Simulation summary

| compound | space group | system | theory | remark | result |
|---|---|---|---|---|---|
| CsTaF6 | R-3 | lattice parameters set to TlTaF6 values | HSE06 | - | computed smallest direct gap 8.715 eV |
| 1T-MnTe2 | P-3m1 | - | PBEsol+DMFT | - | largest lasting moment of a d shell in the paramagnet 3.076 μB; largest instantaneous moment of a d shell 3.314 μB |
| LaAlSe2 | Cm | at 6 GPa | HSE06 | - | lattice constant a 8.130 Å; lattice constant b 8.212 Å; lattice constant c 5.811 Å; density 5.921 g/cm³; mean distance to the nearest neighbour 2.581 Å; shortest distance from Al to its first shell of neighbours 2.386 Å |
| TaNb6 | I4/mmm | - | HISS | - | volume 17.9 Å³/atom |
| WSSe | - | sheet | HSE06@PBE | - | computed band gap 2.18 eV |
| FeRhNi4 | Amm2 | - | PET-OMat-S (machine-learned potential) | - | volume 11.6 Å³/atom |
| CuHg2GaS4 | Aem2 | - | r2SCAN | - | density 6.247 g/cm³; mean distance to the nearest neighbour 2.354 Å; lattice constant a 8.072 Å; lattice constant b 7.947 Å; lattice constant c 10.98 Å |
| PdFe2Te4 | C2/m | collinear uudd ordering | AM05 | - | largest spin moment on one atom 1.032 μB; energy relative to the parallel start 25.21 meV per Fe atom |
| ZnCoSe2 | P-4m2 | - | vdW-DF2 | - | largest spin moment on one atom 2.086 μB |
| Sc2Mn4SiGeC2 | Amm2 | +6.75% shear strain between [100] and [001] | r2SCAN | - | mean distance to the nearest neighbour 2.049 Å; shortest distance from C to its first shell of neighbours 1.785 Å; longest distance from C to its first shell of neighbours 1.816 Å |
| Co2FeSi | Fm-3m | - | PBEsol+SOC | doubtful: the average over energy may be far from the value at the Fermi level itself, and can even change the other way | density of states within about 0.2 eV of the Fermi level 1.185 states/eV per atom |
| Cs4Au2AsP | Amm2 | - | HSE06 | - | lattice constant a 6.836 Å; lattice constant b 11.07 Å; lattice constant c 7.767 Å; density 5.828 g/cm³; mean distance to the nearest neighbour 3.055 Å |
| CoNiCu3 | Imm2 | - | PET-OMat-S (machine-learned potential) | - | energy of formation 0.10 eV/atom |
| Zr3Sn3Ta2N2 | Fmmm | - | HISS | - | computed band gap 0.00 eV |
| BaSrCa2Bi2O | I4mm | - | r2SCAN | - | mean electron mass 0.19 m_e |
| Ga3Al3Sb2PAs3 | Cm | - | r2SCAN | - | volume 24.3 Å³/atom |